First-principles data

tetragonal lutetium telluride LuTe2 in P4/nmm, #129, neutral V_Lu, Te-rich limit, 24-atom supercell
functional: DFT-PBE
remark: doubtful: it includes the strain energy of another functional's geometry
defect formation enthalpy ΔHf: 0.24 eV

CsCl-type NiGa, neutral V_Ni, Ga-rich limit, 32-atom supercell
functional: DFT (LDA)
remark: doubtful: it includes the strain energy of another functional's geometry
defect formation enthalpy ΔHf: -0.01 eV

monoclinic C1 Ge3 Si4 in Pm, #6, neutral V_C (site 2 of 2), 32 atoms per supercell, pure elements as reference
functional: PW91
remark: doubtful: it includes the strain energy of another functional's geometry
defect formation enthalpy ΔHf: 0.24 eV

monoclinic osmium tin oxide Os3Sn15O14 in Cm, #8, neutral V_Sn (site 5 of 11), 32 atoms per supercell, pure elements as reference
functional: r2SCAN+D3(BJ)-ATM
remark: doubtful: it includes the strain energy of another functional's geometry
defect formation enthalpy ΔHf: 5.07 eV

orthorhombic SiC (carborundum) in Imm2, #44, neutral V_C, Si-rich chemical potentials, 32 atoms per supercell, biaxial ε∥ = +2.25% in (110)
functional: WC
remark: doubtful: it includes the strain energy of another functional's geometry
defect formation enthalpy ΔHf: 3.68 eV

monoclinic Ge3 Si5 W4 in Cm, #8, neutral Si_Ge (site 1 of 3), 36 atoms per supercell, pure elements as reference
functional: DFT-r2SCAN
remark: doubtful: it includes the strain energy of another functional's geometry
defect formation enthalpy ΔHf: -0.72 eV

cubic titanium silver zinc phosphide TiAgZn3P4 in P-43m, #215, neutral Ti_P, 36 atoms per supercell, pure elements as reference
functional: PET-OMat-S (machine-learned potential)
defect formation enthalpy ΔHf: -2.47 eV

hexagonal niobium molybdenum sulfide NbMoS4 in P-6m2, #187, neutral V_S (next to 3 Nb), 24 atoms per supercell, pure elements as reference
functional: PBE+D3(BJ)
defect formation enthalpy ΔHf: 2.81 eV

trigonal Pt1 S2 Se2 Sn1 in P3m1, #156, neutral V_S (next to 3 Pt), 24 atoms per supercell, pure elements as reference
functional: DFT (LDA)
remark: doubtful: it includes the strain energy of another functional's geometry
defect formation enthalpy ΔHf: 2.35 eV

In4PAsSb2 in R3m, neutral P-on-As antisite, 32-atom cell, from the pure elements
functional: MACE-MPA-0 (machine-learned potential)
defect formation enthalpy ΔHf: 0.12 eV

Zr2InC MAX phase in P6_3/mmc, #194, neutral B_i, 32 atoms per supercell, pure elements as reference
functional: DFT (LDA)
remark: doubtful: it includes the strain energy of another functional's geometry
defect formation enthalpy ΔHf: 1.38 eV

trigonal S2 Se3 Te1 Zn6 in P3m1, #156, neutral Se_S (site 2 of 2), 36 atoms per supercell, pure elements as reference
functional: SevenNet-l3i5 (machine-learned potential)
defect formation enthalpy ΔHf: 0.06 eV

orthorhombic LiZnSb (lithium zinc antimonide) in Cmc2_1, #36, neutral V_Sb, 24 atoms per supercell, pure elements as reference
functional: DFT (LDA)
defect formation enthalpy ΔHf: 2.57 eV

monoclinic W3Mo5 intermetallic in C2/m, #12, neutral Mo_W (next to 4 Mo and 4 W), Mo-rich limit, 32-atom supercell
functional: DFT-PBE
remark: doubtful: it includes the strain energy of another functional's geometry
defect formation enthalpy ΔHf: 0.00 eV

α-cristobalite germanium(IV) oxide in P4_12_12, #92, neutral H_i, Ge-rich limit, 24-atom supercell
functional: DFT (LDA)
remark: doubtful: it includes the strain energy of another functional's geometry
defect formation enthalpy ΔHf: 0.60 eV

Al3PAsSb in P3m1, neutral As vacancy, 24-atom cell, from the pure elements
functional: PBEsol+D3
remark: doubtful: it includes the strain energy of another functional's geometry
defect formation enthalpy ΔHf: 3.91 eV